Compound	Space group	Case	Theory	Calculated energy band gap [eV]	measured
Ca3Ga4Si2(110) surface	C2/m	t_film = 7.8 Å	hybrid DFT (HSE06)	0.00	-
silicon ditelluride	P2_1/c	2D form, 2L	r²SCAN+D3(BJ)	1.41	-
ZrAuZn2(110) surface	F-43m	t_film = 11.4 Å	DFT (r2SCAN)	0.00	-
Sn6Se3S2	C2/m	-	hybrid DFT (HSE06)	0.00	-
strontium magnesium pyrophosphate	C2	-	DD-r²SCANH	9.15	-
germanium diarsenide	Pbam	2D form, number of layers: 1	rVV10	1.05	bulk GeAs2 (orthorhombic GeAs2 type, Pbam): band gap = 1.06 eV
CoI3	R-3	2D form, 2L	TM	0.96	-
Ba4Zn2AsP3	P1	-	r²SCAN0	1.58	-